Calculated properties

Task: estimate the Boltzmann equation in the hybrid HSE06 result for AlCuHg2S4 (space group I-4).
Answer: proportion of lattice thermal conductivity due to interband phonon tunnelling at 300 K (Boltzmann transport, HSE06) 8.56 %, HSE06 anisotropy ratio (max/min) of the lattice thermal conductivity at 300 K 1.03, phonon thermal conductivity κ_ph at 300 K in the direction of poorest heat conduction, calculated with HSE06 1.32 W/m·K, mean phonon Γ/ω (HSE06, 300 K) 4.5 % and average lattice thermal conductivity at 300 K from the Boltzmann transport equation (HSE06) 1.35 W/m·K

Task: estimate the Boltzmann equation in r²SCAN result for Cu2GaInTe4 (space group I-42m) (temperature: 300).
Answer: r²SCAN-calculated mean κ_ph at 300 K 8.71 W/m·K, lowest principal lattice thermal conductivity at 300 K from the phonon Boltzmann equation with r2SCAN force constants 7.47 W/m·K, ratio of maximum to minimum directional lattice thermal conductivity at 300 K from the Boltzmann transport equation with the r2SCAN functional 1.25, r2SCAN average phonon linewidth-to-frequency ratio at 300 K 1.2 % and off-diagonal fraction κ_OD/κ_L at 300 K (BTE, r2SCAN) 1.00 %

Q: What does r²SCAN give for the (112) surface plane of tetragonal diruthenium trisilicide?
A: The surface formation energy is 2.11 J/m2.

Q: What does r²SCAN+rVV10 give for the (001) surface plane of Er2Ge4Zn (space group Amm2)?
A: The surface formation energy is 1.20 J/m2.

Q: What does HSE06 with spin-orbit coupling give for Be4CdTe5 (space group I-4m2)?
A: The conduction-band density of states mass m_d* on the n-type side is 0.67 m₀ and the computed minimum direct gap minus fundamental gap is 0.00 eV.

Task: estimate the Boltzmann equation in r²SCAN, with Te's mass set to 79 result for barium tritelluride (space group P-421m) (temperature: 300, mass of: Te, mass: 79.0).
Answer: share of κ_lat due to interband phonon tunnelling at 300 K (r2SCAN, Boltzmann equation, mass substitution on one element) 12.12 %, relative weight of four-phonon processes in the scattering of heat-conducting phonons at 300 K after changing the mass of one atomic species (r2SCAN Boltzmann transport) 8.8 %, mean free path above which phonons carry half of the heat at 300 K (Boltzmann transport equation, r²SCAN, altered mass for one element) 12.4 nm, BTE-calculated LTC along the a axis at 300 K using r2SCAN with one element assigned a different mass 0.64 W/m·K, κ_l,b (300 K, BTE, r2SCAN, mass substitution on one element) 0.64 W/m·K and κ_ph ∥ c (300 K, phonon BTE, DFT-r2SCAN, modified mass for one element) 0.79 W/m·K

Q: What does r²SCAN give for ordered CdTe0.25Se0.75 (space group Pmm2)?
A: The r2SCAN electronic dielectric constant is 6.85.

Task: estimate the r²SCAN+rVV10 result for the (101) surface plane of zinc aluminum telluride (space group I-4).
Answer: surface formation energy 0.59 J/m2